Computed values

| Compound | Space group | lab value | Functional | Remark | Result |
|---|---|---|---|---|---|
| NaZn2ScO4 | R3m | - | DFT-r2SCAN | - | effective mass of electrons 0.40 m_0 |
| Fe4VMgSi2 | P4/mmm | - | PBEsol, at 300 K with vibrations | - | finite-temperature volume V at 300 K (DFT-PBEsol, vibrations included) 11.05 Å^3/atom |
| Pt3K2Te4 | Fmmm | - | DFT-HSE06 | - | calculated energy band gap 1.1 eV |
| NiErSi2 | Cmcm | - | r2SCAN+rVV10 | 4f levels left out | calculated energy band gap 0.0 eV |
| Pb2TlLa | P4/mmm | - | DFT-r2SCAN | - | V/N 30 Å^3/atom |
| IrSbAs | P21/c | - | Slack's formula on r2SCAN's elastic constants | - | lattice thermal conductivity estimated with the Slack equation at 300 K 17.2 W/(m K) |
| BiBaLi | P-6m2 | - | r2SCAN+rVV10 | - | E_f -1.0 eV per atom |
| ordered Zr0.5Ti0.5H | Pmmm | - | DFT-r2SCAN | - | E_f -0.4 eV per atom |
| Zn2SeO3Cl2 | Pccn | - | DFT-HSE06 | - | calculated smallest valence-to-conduction band separation at the same k-point 5.67 eV |
| CrAsO4 | Cmmm | - | DFT-r2SCAN | - | highest hole effective mass in any crystal direction 3.22 m_0; vertical energy spacing from the valence band edge to the next band below 0.71 eV; minimum CB to CB+1 separation ΔE_min around the CBM 1.33 eV; closest approach in energy of the top valence band to the next lower band around the VBM 0.53 eV |
| Ca5P8 | C2/m | - | r2SCAN+rVV10 | - | calculated energy band gap 1.4 eV |
| InYLi2O4 | I-4m2 | - | r2SCAN, of the electrons alone, at long wavelengths | - | optical refractive index 1.948; n_max − n_min 0.010 |
| Sn5Cu8Mg11Sb6 | C2 | - | DFT-r2SCAN | - | density 5.51 g/cc; ΔE vs. competing phases 65 meV atom⁻¹; cohesive energy (E_coh) 2.96 eV per atom; total DOS at the Fermi energy 0.31 per eV per atom |
| PrScO3 | Pnma | density 5.965 g/cm³ (perovskite, from unit-cell volume) | DFT (LDA) | - | density 6.17 g/cc |
| Sc2PtN2 | I4/mmm | - | DFT-r2SCAN | - | V/N 12 Å^3/atom |
| ScGeH | Cmcm | - | DFT-r2SCAN | - | logarithmic average phonon frequency ω_log in r2SCAN 25.2 meV; London magnetic penetration depth of the defect-free crystal from r2SCAN 65 nm; r2SCAN superconducting coherence length in the clean limit 1105 nm; λep⟨(ħω)²⟩ with the r²SCAN functional 938 meV² |
| GaSeCl | Pnnm | - | a fit to the RPA's screening (on r2SCAN's bands) | - | range-separation parameter μ 1.21 Å⁻¹ |
| SnAlBa | P3m1 | - | DFT-r2SCAN | - | E_f -0.6 eV per atom |
| AgNa3S2 | Ibam | - | DD-RSH-CAM with spin-orbit coupling | - | calculated energy band gap 4.3 eV |
| YRb3F6 | Fm-3m | - | r2SCAN+rVV10 | - | E_f -3.5 eV per atom |
| NaGeCl3 | R3c | - | DFT-r2SCAN | - | V/N 27 Å^3/atom |
| La2LiSbO6 | R-3 | - | DFT-r2SCAN | - | ε_inf 4.24; lowest Γ-point optical vibrational wavenumber -15 1/cm; highest optical phonon frequency for q → 0 including the nonanalytic term 691 1/cm |
| La3Ge2Cl | Immm | - | DFT-r2SCAN | - | E_f -1.4 eV per atom |
| GaYbH | Cmcm | - | DFT-r2SCAN | - | E_f -0.6 eV per atom |